DFT results

a-Si₀.₇Al₀.₃O₁.₈₅ gate dielectric on 4H-SiC; dielectric-dependent PBE0 (remark: a learned potential made the glass); computed electronic band gap of the insulating layer 8.94 eV
a-Si₀.₈Al₀.₂O₁.₃₈N₀.₃₅ gate dielectric on 4H-SiC; dielectric-dependent PBE0 (remark: a learned potential made the glass); computed electronic band gap of the insulating layer 7.48 eV